First-principles data

Task: estimate the r²SCAN+rVV10 result for orthorhombic AlLiK2P2 in #72.
Answer: heat of formation -0.8 eV/atom

Task: estimate the r²SCAN result for orthorhombic ZrCuRbSe3 in #63.
Answer: heat of formation -1.3 eV/atom

Task: estimate the r²SCAN+rVV10 result for monoclinic SiH2S in #12.
Answer: heat of formation -0.3 eV/atom

Q: What does r²SCAN give for rhombohedral NiYSb in #166 (spin polarisation off)?
A: The heat of formation is -0.8 eV/atom.

Q: What does GGA-PBE give for hexagonal Bi2AgCs5 in #194 (spin polarisation off)?
A: The calculated band gap E_g is 0.0 eV.

Q: What does r²SCAN give for orthorhombic Tc2YNaO6 in #26?
A: The maximum local magnetic moment is 1.42 μB, the net magnetization is 0.00 T and the lowest energy among non-FM spin configurations, referenced to FM is -236 meV per magnetic atom.

Q: What does r²SCAN give for LaTi2Ga4 in I4/mmm?
A: The maximum local magnetic moment is 0.97 μB, the net magnetization is 0.00 T, the abs((N_↑ − N_↓)/(N_↑ + N_↓)) at E_F is 0.0 % and the lowest energy among non-FM spin configurations, referenced to FM is -18 meV per magnetic atom.

Task: estimate the r²SCAN+U result for spinel In2MnO4.
Answer: calculated density 6.25 g cm⁻³